Simulation summary

Compound; Symmetry; Method; Volume per atom [Å³ per atom]
HfZrO4; P2_1/c, monoclinic; LAK; 12.9